Within hybrid DFT (HSE06), Y2InGaAl3N7 (Cm) is found to have a formation energy referenced to the Cm phases of In3GaAl3N7 and Y3GaAl3N7 of -0.308 meV per atom.